{"formula": "Cs₂Ag₂SnS₄", "sg": "P4₂/mcm, tetragonal", "xc": "r²SCAN+rVV10", "Sn–S nearest-neighbor distance [Å]": 2.41, "Ag–S nearest-neighbor distance [Å]": 2.63, "Cs–S nearest-neighbor distance [Å]": 3.65}
{"formula": "ordered HgTe₀.₅S₀.₅", "sg": "I4̄2d, tetragonal", "xc": "r²SCAN+rVV10", "B/G ratio": 3.91, "compressional wave velocity [km s⁻¹]": 2.96, "sound velocity v_T (shear mode) [km s⁻¹]": 1.29, "mean sound velocity v_m [km s⁻¹]": 1.46, "Debye temperature T_D [K]": 140, "κ_L,min [W/(m·K)]": 0.32}
{"formula": "Sr₂AlSn₃", "sg": "Cm, monoclinic", "xc": "r2SCAN meta-GGA", "elastic stiffness C44 [GPa]": 30.0, "elastic stiffness C55 [GPa]": 18.8, "elastic stiffness C66 [GPa]": 19.5, "elastic stiffness C15 [GPa]": -4.2, "elastic stiffness C25 [GPa]": 3.4, "elastic stiffness C35 [GPa]": -0.6}
{"formula": "(NH₄)₂SrFe(CN)₆·2H₂O", "sg": "C2/c, monoclinic", "xc": "r²SCAN+rVV10", "elastic stiffness C11 [GPa]": 50.1, "elastic stiffness C12 [GPa]": 29.3, "elastic stiffness C13 [GPa]": 30.1, "elastic stiffness C22 [GPa]": 53.4, "elastic stiffness C23 [GPa]": 33.1, "elastic stiffness C33 [GPa]": 47.2}
{"formula": "C₁₀H₈I₂N₂Zn", "sg": "C2/c, monoclinic", "xc": "r²SCAN+rVV10", "EFG tensor eigenvalue V_zz for N [×10²¹ V/m²]": -6.30, "η of the EFG at N": 0.02, "N quadrupolar coupling magnitude [MHz]": 3.11, "maximum nitrogen nuclear quadrupole resonance (NQR) frequency [MHz]": 2.35, "EFG tensor eigenvalue V_zz for Zn [×10²¹ V/m²]": -3.57, "η of the EFG at Zn": 0.58}
{"formula": "CaLaCuS₃", "sg": "Pnma, orthorhombic", "xc": "r2SCAN meta-GGA", "theoretical VBM–CBM gap [eV]": 1.33}
{"formula": "Al₂(AsO₄)(OH)₃", "sg": "C2/m, monoclinic", "xc": "r2SCAN meta-GGA", "mean Bader effective charge Q_B of Al [e]": 2.60, "mean Bader effective charge Q_B of H [e]": 0.63, "mean Bader effective charge Q_B of As [e]": 2.94, "mean Bader effective charge Q_B of O [e]": -1.44}
{"formula": "ScTiAg₄", "sg": "P4/mmm, tetragonal", "xc": "r2SCAN meta-GGA", "elastic shear modulus [GPa]": 32.3, "E-modulus [GPa]": 88.2, "Poisson's ratio": 0.36, "mass per unit volume [g cm⁻³]": 8.19, "bulk modulus (K) [GPa]": 109, "universal anisotropy index (5G_V/G_R + K_V/K_R − 6)": 15}
{"formula": "SrPd2GaSn", "sg": "P4/nmm", "xc": "r2SCAN meta-GGA", "imaginary part of the interband dielectric function at 0.5 eV": 95, "imaginary part of the interband dielectric function at 0.75 eV": 47, "imaginary part of the interband dielectric function at 1 eV": 28, "imaginary part of the interband dielectric function at 1.25 eV": 19, "imaginary part of the interband dielectric function at 1.5 eV": 14, "imaginary part of the interband dielectric function at 2 eV": 10}
{"formula": "CuMnV₄O₁₂", "sg": "C2, monoclinic", "xc": "HSE06 hybrid DFT", "largest sphere-integrated Mn moment magnitude [μ_B]": 4.04, "largest sphere-integrated Cu moment magnitude [μ_B]": 0.79, "largest sphere-integrated V moment magnitude [μ_B]": 0.11}
{"formula": "TlInF₆", "sg": "P3̄1c, trigonal", "xc": "r²SCAN shifted to the HSE06 gap", "long-wavelength refractive index": 1.56, "ε_∞": 2.43, "refractive index at 589 nm": 1.58, "birefringence Δn at long wavelengths": 0.014, "birefringence at 589 nm": 0.015, "constringence": 43}
{"formula": "SnGeO₃", "sg": "R3̄, rhombohedral", "xc": "r²SCAN with spin–orbit coupling", "spin splitting ΔE_VB [meV]": 0.00, "spin-splitting coefficient α_VB [eV Å]": 0.00, "conduction band spin-splitting energy [meV]": 0.00, "conduction-band spin-splitting coefficient α [eV Å]": 0.00}
{"formula": "SrMg₃Zn", "sg": "P2₁/m, monoclinic", "xc": "r2SCAN meta-GGA", "mean Bader effective charge Q_B of Sr [e]": 1.24, "mean Bader effective charge Q_B of Mg [e]": 0.43, "mean Bader effective charge Q_B of Zn [e]": -2.53}
{"formula": "shandite-type Rh₃Pb₂S₂", "xc": "r2SCAN meta-GGA", "DOS(E_F) (with SOC) [per eV per atom]": 0.53}
{"formula": "IrPTe", "sg": "P2₁/c, monoclinic", "xc": "r²SCAN shifted to the HSE06 gap", "refractive index along the b axis at 589 nm": 4.74, "589 nm index of refraction with vibration direction nearly normal to (001)": 4.76, "index of refraction at 6° to the a-axis for a wavelength of 589 nm": 5.39}
{"formula": "C₁₀H₈N₂S₂", "sg": "P2₁/c, monoclinic", "xc": "r²SCAN+rVV10 shifted to the HSE06 gap", "long-wavelength refractive index": 1.96, "ε_∞": 3.85, "refractive index at 589 nm": 2.05, "birefringence Δn at long wavelengths": 0.641, "birefringence at 589 nm": 0.763, "constringence": 14}
{"formula": "NaTa₃O₈", "sg": "Ibam, orthorhombic", "xc": "r2SCAN meta-GGA", "elastic stiffness C11 [GPa]": 369, "elastic stiffness C12 [GPa]": 141, "elastic stiffness C13 [GPa]": 91.1, "elastic stiffness C22 [GPa]": 368, "elastic stiffness C23 [GPa]": 214, "elastic stiffness C33 [GPa]": 334}
{"formula": "KPbPu₂Br₈", "sg": "P2/m, monoclinic", "xc": "r²SCAN+rVV10", "Pu–Br nearest-neighbor distance [Å]": 2.91, "Pb–Br nearest-neighbor distance [Å]": 2.99, "K–Br nearest-neighbor distance [Å]": 3.16}
{"formula": "La₄GaSe₂S", "sg": "P2/m, monoclinic", "xc": "r²SCAN+rVV10", "La–S nearest-neighbor distance [Å]": 3.00, "La–Ga nearest-neighbor distance [Å]": 3.01, "La–Se nearest-neighbor distance [Å]": 3.06}
{"formula": "ZrTaRu₂", "sg": "Fm3̄m, cubic", "xc": "r2SCAN meta-GGA", "plasma frequency [eV]": 5.17, "square root of the mean-square Fermi velocity [×10⁵ m/s]": 4.63, "product of electrical resistivity ρ and carrier mean free path λ [×10⁻¹⁶ Ω m²]": 9.61, "degree of spin polarization of the current [%]": 9}
{"formula": "Mg₂RhGa₃", "sg": "C2/c, monoclinic", "xc": "r2SCAN meta-GGA", "Rh–Ga nearest-neighbor distance [Å]": 2.45, "Mg–Ga nearest-neighbor distance [Å]": 2.70}
{"formula": "RbCoRhS₃", "sg": "P2₁/m, monoclinic", "xc": "r2SCAN meta-GGA", "hole mass 18° off the ab-plane normal [m_e]": 2.6, "hole effective mass along b [m_e]": 4.8, "m* of holes at 18° from the a-axis [m_e]": 12}
{"formula": "MgRuIrO₆", "sg": "P3̄1c, trigonal", "xc": "r2SCAN meta-GGA", "elastic shear modulus [GPa]": 121, "E-modulus [GPa]": 306, "Poisson's ratio": 0.27, "mass per unit volume [g cm⁻³]": 7.53, "bulk modulus (K) [GPa]": 220, "universal anisotropy index (5G_V/G_R + K_V/K_R − 6)": 0.70}
{"formula": "Tl2InVBr6", "sg": "P-1", "xc": "r²SCAN+U+rVV10", "mean Bader effective charge Q_B of Tl [e]": 0.72, "mean Bader effective charge Q_B of In [e]": 0.78, "mean Bader effective charge Q_B of V [e]": 1.62, "mean Bader effective charge Q_B of Br [e]": -0.64}